Relaxed structures from a DFT study of As substituting for Si at the metastable form of the coincidence interface of Si-terminated NiSi2(111) with O-terminated α-quartz SiO2(0001)

They can include metastable forms and reference structures, such as a clean host or a free molecule. Learned potentials proposed many of the starting structures, and made any amorphous part.

A slab (AsNi37O48Si93, net moment 3.8 μB), relaxed in r2SCAN with the first 33 atoms held:
179
Lattice="9.52 3.2978 0 -7.616 6.5957 0 0 0 39.92" pbc="T T F"
Si -4.725 6.438 15.118
Si 0.007 7.894 15.111
Si -1.216 3.281 15.294
Si 3.422 4.505 15.457
O 3.299 1.285 15.722
O 0.062 6.481 15.89
O -1.65 4.631 16.091
O -0.281 2.346 16.247
O 0.057 9.114 16.187
O -5.008 5.403 16.331
O 2.869 5.795 16.277
O 3.897 3.492 16.68
Si -0.904 5.771 17.042
Si 3.814 1.872 17.183
Si 0.181 2.374 17.831
Si 2.185 5.782 17.799
Si 0.182 8.958 17.827
Si -5.48 5.61 17.904
Si 5.989 5.664 18.043
Ni -1.783 7.681 18.413
Ni 2.107 1.283 18.648
Ni 0.314 4.602 18.624
Ni 4.049 4.513 18.654
Ni 2.094 7.889 18.708
Ni -3.618 4.494 18.822
Ni 7.812 4.509 18.758
Si 5.904 3.304 19.25
Si 0.221 0.179 19.264
Si 2.149 3.438 19.348
Si -1.619 3.474 19.327
Si -3.626 6.698 19.329
Si 3.986 6.716 19.282
Si 0.19 6.78 19.31
O 2.369 9.023 6.499
O -2.162 7.373 6.633
O 0.919 4.119 6.866
O 5.606 5.747 6.883
O 2.717 2.307 7.579
O 7.407 3.978 7.663
O -0.722 0.845 8.048
Si 1.934 9.235 8.041
O 4.071 2.454 8.068
Si 1.759 3.572 8.132
Si -2.755 7.574 8.122
Si 6.479 5.287 8.163
O -3.749 6.403 8.602
O 0.891 8.163 8.633
O -2.022 3.091 8.764
O 2.733 4.645 8.853
O -6.349 6.036 9.073
O 0.669 3.001 9.191
O 5.406 4.818 9.289
O -1.66 7.822 9.287
Si -4.89 6.228 9.724
Si -0.811 3.176 9.827
Si -0.181 8.155 9.83
Si 3.93 4.666 9.936
O -0.831 4.638 10.508
O 7.407 2.966 10.63
O -4.493 4.938 10.629
O 2.665 0.953 10.653
O 3.832 3.349 10.87
O 3.708 5.946 10.896
O 0.284 7.015 10.876
O -1.079 2.08 10.984
Si 3.141 2.121 11.643
Si -0.283 5.694 11.583
Si 7.878 4.061 11.707
Si 4.319 7.215 11.661
O 3.106 8 12.365
O 1.821 2.612 12.456
O 0.936 5.097 12.482
O -1.555 6.094 12.495
O 4.262 1.534 12.649
O 9.083 3.494 12.612
O 6.618 4.407 12.68
O 5.372 6.718 12.8
Si 1.165 3.766 13.372
Si -2.433 7.061 13.414
Si 2.334 8.977 13.363
Si 5.897 5.46 13.666
O -0.311 3.441 13.963
O -3.429 6.055 14.233
O 1.319 8.036 14.207
O -6.095 6.474 14.27
O -1.409 7.941 14.333
O 4.643 4.796 14.465
O 2.167 3.958 14.63
O -2.599 2.599 14.845
Si -1.713 7.782 20.762
Si 2.131 1.245 20.897
Si 0.261 4.537 20.885
Si 4.039 4.472 20.883
Si 2.124 7.831 20.937
Si -3.538 4.548 21.003
Si 7.847 4.527 20.963
Ni 0.23 0.138 21.742
Ni -1.631 3.428 21.746
Ni 5.942 3.374 21.676
Ni -3.592 6.741 21.743
Ni 0.201 6.738 21.715
Ni 4.049 6.691 21.681
Ni 2.145 3.434 21.763
Si -5.486 5.612 22.444
Si 2.116 5.639 22.435
Si 5.962 5.597 22.416
Si 0.253 2.327 22.475
Si 4.038 2.321 22.463
Si -1.678 5.639 22.456
Si 0.229 8.921 22.453
Si 0.23 0.132 24.049
Si -1.654 3.43 24.034
Si 2.143 3.432 24.047
Si 5.936 3.406 23.993
Si -3.584 6.729 24.032
Si 0.21 6.737 24.019
Si 4.038 6.714 24.006
Ni 5.954 5.609 24.748
Ni 0.25 2.334 24.822
Ni 4.041 2.317 24.814
Ni -5.478 5.606 24.803
Ni -1.688 5.633 24.793
Ni 2.112 5.651 24.788
Ni 0.217 8.928 24.805
Si 4.031 4.529 25.495
Si 2.142 1.215 25.585
Si -3.568 4.505 25.565
Si 0.211 4.54 25.563
Si 7.857 4.533 25.564
Si -1.68 7.82 25.588
Si 2.123 7.839 25.577
Si 0.251 2.341 27.147
Si 4.039 2.298 27.147
Si -1.694 5.646 27.127
Si 2.11 5.649 27.127
Si 5.953 5.6 27.09
Si 0.229 8.932 27.143
Si -5.455 5.612 27.155
Ni 4.021 4.506 27.764
Ni 2.146 1.209 27.911
Ni -3.543 4.476 27.888
Ni 7.878 4.543 27.876
Ni 0.19 4.567 27.87
Ni -1.678 7.823 27.916
Ni 2.134 7.856 27.892
Si 2.104 3.441 28.623
Si 5.942 3.446 28.633
Si 4.032 6.686 28.612
Si 0.254 0.146 28.744
Si -3.57 6.679 28.719
Si 0.227 6.772 28.713
Si -1.652 3.417 28.76
Si 4.031 4.412 30.092
Si 7.915 4.521 30.225
Si 0.171 4.662 30.236
Si 2.25 1.266 30.34
Si -3.54 4.396 30.294
Si 2.149 7.85 30.272
Si -1.771 7.862 30.391
Ni 2.002 3.596 30.844
Ni 4.035 6.619 30.817
Ni 6.008 3.538 30.861
Ni 0.332 0.158 31.037
Ni -3.587 6.511 30.971
Ni 0.211 6.853 30.987
Ni -1.572 3.369 31.109
Ni 4.005 2.32 31.321
Si -5.458 5.461 31.799
Si -1.669 5.672 31.828
Si 0.173 9.027 31.752
Si 5.851 5.58 31.934
Si 0.372 2.333 31.954
Si 1.954 5.79 31.988
Ni 3.784 4.591 32.33
Si 2.607 2.768 33.012
Si 3.911 6.777 33.264
Si -1.837 2.355 33.392
As 9.071 3.584 33.42
Si -0.545 4.261 33.358

A slab (AsNi37O48Si93, net moment 3.8 μB), relaxed in r2SCAN with the first 33 atoms held:
179
Lattice="9.52 3.2978 0 -7.616 6.5957 0 0 0 39.92" pbc="T T F"
Si -4.725 6.438 15.118
Si 0.007 7.894 15.111
Si -1.216 3.281 15.294
Si 3.422 4.505 15.457
O 3.299 1.285 15.722
O 0.062 6.481 15.89
O -1.65 4.631 16.091
O -0.281 2.346 16.247
O 0.057 9.114 16.187
O -5.008 5.403 16.331
O 2.869 5.795 16.277
O 3.897 3.492 16.68
Si -0.904 5.771 17.042
Si 3.814 1.872 17.183
Si 0.181 2.374 17.831
Si 2.185 5.782 17.799
Si 0.182 8.958 17.827
Si -5.48 5.61 17.904
Si 5.989 5.664 18.043
Ni -1.783 7.681 18.413
Ni 2.107 1.283 18.648
Ni 0.314 4.602 18.624
Ni 4.049 4.513 18.654
Ni 2.094 7.889 18.708
Ni -3.618 4.494 18.822
Ni 7.812 4.509 18.758
Si 5.904 3.304 19.25
Si 0.221 0.179 19.264
Si 2.149 3.438 19.348
Si -1.619 3.474 19.327
Si -3.626 6.698 19.329
Si 3.986 6.716 19.282
Si 0.19 6.78 19.31
O 2.378 9.031 6.504
O -2.17 7.367 6.629
O 0.917 4.116 6.867
O 5.607 5.752 6.884
O 2.714 2.305 7.581
O 7.407 3.977 7.66
O -0.724 0.845 8.05
Si 1.935 9.236 8.044
O 4.07 2.454 8.066
Si 1.758 3.572 8.133
Si -2.758 7.572 8.119
Si 6.48 5.287 8.161
O -3.753 6.403 8.603
O 0.89 8.162 8.629
O -2.02 3.09 8.765
O 2.733 4.645 8.85
O -6.353 6.036 9.082
O 0.67 3.003 9.195
O 5.407 4.815 9.285
O -1.66 7.821 9.283
Si -4.891 6.227 9.727
Si -0.812 3.175 9.829
Si -0.182 8.154 9.826
Si 3.93 4.665 9.933
O -0.834 4.637 10.51
O 7.406 2.965 10.626
O -4.491 4.935 10.629
O 2.665 0.949 10.66
O 3.831 3.347 10.867
O 3.708 5.944 10.895
O 0.283 7.014 10.872
O -1.079 2.079 10.987
Si 3.14 2.122 11.644
Si -0.285 5.695 11.583
Si 7.878 4.058 11.706
Si 4.321 7.211 11.66
O 3.108 7.995 12.367
O 1.82 2.615 12.455
O 0.934 5.1 12.482
O -1.555 6.099 12.495
O 9.086 3.489 12.607
O 4.261 1.54 12.653
O 6.62 4.402 12.682
O 5.375 6.714 12.798
Si 1.164 3.768 13.372
Si -2.434 7.064 13.415
Si 2.335 8.974 13.362
Si 5.899 5.457 13.666
O -0.312 3.442 13.963
O -3.429 6.056 14.233
O 1.319 8.034 14.206
O -6.095 6.473 14.27
O -1.411 7.943 14.335
O 4.644 4.795 14.466
O 2.166 3.959 14.629
O -2.599 2.598 14.846
Si -1.715 7.781 20.762
Si 2.13 1.245 20.897
Si 0.26 4.535 20.886
Si 4.037 4.473 20.884
Si 2.121 7.831 20.935
Si 7.84 4.534 20.963
Si -3.539 4.552 21.004
Ni 0.221 0.142 21.729
Ni 5.939 3.374 21.677
Ni -3.591 6.743 21.749
Ni 0.202 6.735 21.71
Ni 4.047 6.695 21.679
Ni -1.635 3.432 21.757
Ni 2.146 3.432 21.766
Si -5.494 5.62 22.436
Si 2.116 5.639 22.435
Si 5.955 5.596 22.416
Si 0.226 8.918 22.447
Si 0.251 2.327 22.473
Si 4.037 2.323 22.474
Si -1.675 5.644 22.463
Si 0.215 0.134 24.035
Si -1.657 3.433 24.045
Si 5.933 3.402 23.994
Si -3.585 6.729 24.038
Si 0.214 6.728 24.014
Si 4.035 6.719 24.004
Si 2.145 3.429 24.05
Ni 5.946 5.605 24.746
Ni 0.248 2.328 24.819
Ni 4.044 2.317 24.828
Ni -5.498 5.622 24.786
Ni -1.68 5.64 24.809
Ni 2.121 5.647 24.787
Ni 0.213 8.914 24.794
Si -3.582 4.513 25.529
Si 4.031 4.526 25.523
Si 7.851 4.52 25.546
Si 2.142 1.222 25.597
Si 0.224 4.535 25.561
Si -1.677 7.824 25.617
Si 2.12 7.835 25.576
Si 0.241 2.333 27.149
Si -5.477 5.629 27.138
Si 2.121 5.636 27.129
Si 5.944 5.605 27.092
Si -1.684 5.651 27.145
Si 0.223 8.909 27.138
Si 4.044 2.301 27.167
Ni -3.569 4.509 27.814
Ni 4.027 4.504 27.801
Ni 7.863 4.508 27.834
Ni 2.14 1.227 27.927
Ni 0.206 4.547 27.863
Ni 2.132 7.843 27.896
Ni -1.672 7.828 27.965
Si 4.052 6.702 28.612
Si 0.251 0.142 28.732
Si -1.692 3.404 28.667
Si 5.945 3.45 28.71
Si 2.112 3.452 28.694
Si -3.578 6.673 28.718
Si 0.229 6.737 28.717
Si 4.035 4.474 30.135
Si -3.598 4.437 30.242
Si 7.937 4.5 30.184
Si 0.122 4.587 30.24
Si 2.12 7.844 30.273
Si 2.212 1.29 30.358
Si -1.743 7.891 30.436
Ni 3.997 6.674 30.817
Ni -1.704 3.327 30.928
Ni 0.307 0.161 31.031
Ni 1.974 3.599 30.96
Ni 6.055 3.597 30.981
Ni -3.586 6.568 30.959
Ni 0.182 6.779 30.989
Ni 4.027 2.356 31.251
Si -5.452 5.504 31.78
Si -1.702 5.564 31.782
Si 0.238 8.955 31.777
Si 2.026 5.793 31.898
Si 0.271 2.344 32.003
Ni 3.897 4.556 32.383
Si 6.896 5.055 32.685
Si 2.734 2.702 33.017
Si 3.675 6.875 33.221
Si -1.334 3.699 33.261
Si 8.916 3.687 33.426
As 5.08 5.273 34.254

A slab (Ni37O48Si94, net moment 3.8 μB), relaxed in r2SCAN with the first 33 atoms held:
179
Lattice="9.52 3.2978 0 -7.616 6.5957 0 0 0 39.92" pbc="T T F"
Si -4.725 6.438 15.118
Si 0.007 7.894 15.111
Si -1.216 3.281 15.294
Si 3.422 4.505 15.457
O 3.299 1.285 15.722
O 0.062 6.481 15.89
O -1.65 4.631 16.091
O -0.281 2.346 16.247
O 0.057 9.114 16.187
O -5.008 5.403 16.331
O 2.869 5.795 16.277
O 3.897 3.492 16.68
Si -0.904 5.771 17.042
Si 3.814 1.872 17.183
Si 0.181 2.374 17.831
Si 2.185 5.782 17.799
Si 0.182 8.958 17.827
Si -5.48 5.61 17.904
Si 5.989 5.664 18.043
Ni -1.783 7.681 18.413
Ni 2.107 1.283 18.648
Ni 0.314 4.602 18.624
Ni 4.049 4.513 18.654
Ni 2.094 7.889 18.708
Ni -3.618 4.494 18.822
Ni 7.812 4.509 18.758
Si 5.904 3.304 19.25
Si 0.221 0.179 19.264
Si 2.149 3.438 19.348
Si -1.619 3.474 19.327
Si -3.626 6.698 19.329
Si 3.986 6.716 19.282
Si 0.19 6.78 19.31
O 2.369 9.024 6.498
O -2.162 7.374 6.634
O 0.918 4.119 6.867
O 5.606 5.747 6.884
O 2.716 2.307 7.58
O 7.405 3.977 7.664
O -0.724 0.845 8.047
Si 1.934 9.236 8.041
O 4.071 2.455 8.069
Si 1.759 3.572 8.132
Si -2.755 7.574 8.122
Si 6.478 5.287 8.163
O -3.749 6.403 8.602
O 0.891 8.163 8.633
O -2.022 3.091 8.764
O 2.732 4.645 8.853
O -6.349 6.037 9.072
O 0.669 3.001 9.191
O 5.406 4.819 9.29
O -1.66 7.822 9.288
Si -4.89 6.228 9.723
Si -0.812 3.176 9.827
Si -0.181 8.155 9.83
Si 3.929 4.665 9.936
O -0.831 4.638 10.508
O 7.407 2.966 10.63
O -4.494 4.936 10.627
O 2.664 0.951 10.655
O 3.831 3.348 10.869
O 3.706 5.945 10.898
O 0.284 7.016 10.876
O -1.079 2.081 10.985
Si 3.14 2.12 11.643
Si -0.283 5.694 11.583
Si 7.877 4.061 11.708
Si 4.319 7.215 11.66
O 3.106 8.001 12.364
O 1.821 2.611 12.457
O 0.936 5.097 12.481
O -1.554 6.094 12.496
O 4.263 1.534 12.648
O 9.083 3.494 12.612
O 6.617 4.407 12.68
O 5.372 6.718 12.8
Si 1.165 3.766 13.372
Si -2.433 7.061 13.414
Si 2.334 8.977 13.363
Si 5.897 5.46 13.666
O -0.311 3.441 13.963
O -3.429 6.055 14.233
O 1.319 8.035 14.207
O -6.096 6.474 14.271
O -1.41 7.941 14.333
O 4.643 4.797 14.465
O 2.167 3.958 14.629
O -2.6 2.599 14.846
Si -1.712 7.78 20.761
Si 2.132 1.243 20.896
Si 0.256 4.531 20.889
Si 4.04 4.47 20.883
Si 2.122 7.827 20.935
Si 7.838 4.528 20.962
Si -3.54 4.551 21.004
Ni 0.223 0.138 21.723
Ni 5.941 3.37 21.68
Ni -3.59 6.746 21.748
Ni 0.205 6.732 21.713
Ni 4.047 6.692 21.677
Ni -1.643 3.424 21.757
Ni 2.146 3.43 21.759
Si -5.491 5.617 22.43
Si 2.119 5.633 22.437
Si 5.949 5.59 22.424
Si 0.229 8.916 22.447
Si 0.251 2.325 22.463
Si 4.037 2.326 22.476
Si -1.677 5.639 22.456
Si 0.221 0.135 24.03
Si -1.669 3.422 24.044
Si 2.148 3.428 24.045
Si 5.938 3.401 23.998
Si -3.58 6.738 24.035
Si 0.215 6.724 24.016
Si 4.028 6.718 24.003
Ni 0.247 2.331 24.801
Ni 4.047 2.33 24.836
Ni -5.49 5.628 24.773
Ni -1.683 5.629 24.793
Ni 2.121 5.637 24.79
Ni 5.923 5.598 24.763
Ni 0.226 8.915 24.799
Si -3.585 4.511 25.525
Si 7.85 4.528 25.529
Si 2.142 1.227 25.584
Si 0.219 4.53 25.563
Si 4.016 4.523 25.574
Si -1.673 7.817 25.587
Si 2.136 7.826 25.567
Si 0.251 2.333 27.13
Si -5.474 5.633 27.12
Si -1.691 5.638 27.12
Si 2.11 5.621 27.134
Si 5.918 5.594 27.106
Si 0.233 8.912 27.136
Si 4.05 2.315 27.17
Ni -3.582 4.51 27.815
Ni 7.861 4.531 27.813
Ni 2.151 1.234 27.913
Ni 0.189 4.534 27.872
Ni 3.99 4.505 27.895
Ni -1.663 7.809 27.914
Ni 2.153 7.825 27.878
Si 0.257 0.136 28.673
Si -1.713 3.409 28.679
Si 2.074 3.423 28.741
Si 5.948 3.433 28.651
Si -3.57 6.697 28.681
Si 0.244 6.735 28.701
Si 4.06 6.698 28.667
Si 7.945 4.484 30.141
Si -3.592 4.496 30.188
Si 0.102 4.557 30.219
Si 2.196 7.801 30.223
Si 3.979 4.402 30.299
Si 2.243 1.272 30.374
Si -1.704 7.833 30.378
Ni 6.115 3.417 30.879
Ni -3.536 6.607 30.922
Ni -7.293 6.706 30.932
Ni 4.079 6.651 30.909
Ni -1.763 3.335 30.964
Ni 1.852 3.452 31.028
Ni 0.291 6.736 30.966
Ni 4.025 2.417 31.461
Si 0.332 8.88 31.746
Si -5.432 5.582 31.767
Si -1.631 5.659 31.763
Si 2.167 5.672 31.868
Si 0.068 2.28 31.966
Ni 4.76 4.771 32.462
Si 7.042 4.585 32.588
Si -3.601 3.387 32.795
Si 2.941 3.534 33.05
Si -1.406 3.931 33.349
Si 9.15 3.612 33.384
Si 3.653 6.991 33.357
